Calculations on C on O's site next to Ta on Hf's site in monoclinic HfO2 (P21/c) (charge 0, spin 1/2, on the O site with 4 Hf at a mean 2.20 Å, about C1 symmetry, nucleus: O with 3 Hf at 2.13 to 2.29 Å and 1 Ta at 2.26 Å, 2.62 Å from the atom with the most spin) with DD-PBE0 on HSE06 geometries (remark: this charge is never the stable one) yield a ¹⁷O isotropic hyperfine coupling constant of -15.5 MHz, an electron–nuclear dipolar coupling constant T for ¹⁷O (A∥ = A_iso + 2T) of -4.70 MHz, a C_Q(¹⁷O) of -1.55 MHz and a net unpaired spin inside the atomic Voronoi polyhedron of 0.029 electrons.
With PBEsol on HSE06 geometries, we obtain for the complex formed by an Al vacancy defect and a C dopant on an Al site (Vac_Al–C_Al) in α-alumina (charge +1, spin 3/2, about C1 symmetry, nucleus: O with 4 Al at 1.87 to 2.01 Å, 10.32 Å from the atom with the most spin) (remark: a state with opposed spins is lower; the ground state is unsure) a ¹⁷O isotropic hyperfine coupling constant of -5.92 MHz, an electron–nuclear dipolar coupling constant T for ¹⁷O (A∥ = A_iso + 2T) of -7.83 MHz, a C_Q(¹⁷O) of 2.97 MHz and a net unpaired spin inside the atomic Voronoi polyhedron of 0.144 electrons.
Calculations on the complex formed by a N dopant on an O site and a Ga dopant on a Zr site (N_O–Ga_Zr) in m-zirconia (charge +3, spin 1/2, on the O site with 3 Zr at a mean 2.09 Å, about C1 symmetry, nucleus: O with 1 Ga at 1.91 Å and 3 Zr at 2.21 to 2.29 Å, 2.72 Å from the atom with the most spin) with DD-PBE0 on HSE06 geometries yield a ¹⁷O isotropic hyperfine coupling constant of -2.21 MHz, an electron–nuclear dipolar coupling constant T for ¹⁷O (A∥ = A_iso + 2T) of -2.40 MHz, a C_Q(¹⁷O) of -2.17 MHz and a net unpaired spin inside the atomic Voronoi polyhedron of 0.013 electrons.